Simulation summary

PBE gives Ni<sub>21</sub>B<sub>6</sub>Sb<sub>2</sub> in Fm-3m a calculated E<sub>CBM</sub> − E<sub>VBM</sub> over the mesh k-points only (may exceed the true E<sub>g</sub>, taken as 0 if below 0.1 eV) of 0.00 eV.